Calculated properties

a TiScLa2Ge2(001) slab (Immm) was studied in r²SCAN, where its surface energy equals 0.53 J/m².

an AlRe3WTa7Ti4(110) slab (Fm-3m) was studied in PBEsol, where its surface energy equals 2.57 J/m².

The (01-12) surface of La2Bi4Al3Ir3O18 (P-3) was studied in r²SCAN (remark: may be polar), where its surface energy equals 1.49 J/m².

Within r²SCAN+rVV10, an Er3O3SeCl(0001) slab (R-3m) is found to have a surface energy of 0.12 J/m².

a BeMgO2(101) slab (I-42d) was studied in r²SCAN, where its surface energy equals 1.63 J/m².

Within r²SCAN, an Al2Hg3C(0001) slab (P6_3/mmc) (remark: perhaps lowered by a distortion) is found to have a surface energy of 0.58 J/m².

Within r²SCAN, an Al2OsFeTa2(10-2) slab (P2_1/m) is found to have a surface energy of 2.62 J/m².

Within r²SCAN, a Mn5V3Si16(010) slab (Fmmm) is found to have a surface energy of 1.67 J/m².

Within r²SCAN+rVV10, a TaCsSb2(100) slab (I-42d) is found to have a surface energy of 0.50 J/m².

a Mo3Na2Se4(010) slab (P-1) was studied in r²SCAN (remark: may be polar), where its surface energy equals 0.53 J/m².

a Fe3MnN4(221) slab (P-43m) was studied in r²SCAN, where its surface energy equals 1.51 J/m².

Within r²SCAN, a Hf2ScGe3(120) slab (Pnma) is found to have a surface energy of 1.24 J/m².